Computed values

r2SCAN gives Mn$_4$Ni$_4$PtCd (R$\bar{3}$m) a volume of 13 Å³/atom.